First-principles data

| compound | space group | theory | imaginary dielectric function ε_2 (interband only) at 3 eV | imaginary dielectric function ε_2 (interband only) at 5 eV |
|---|---|---|---|---|
| SnInAgZr | Pmmm | DFT-r2SCAN | 14 | 12 |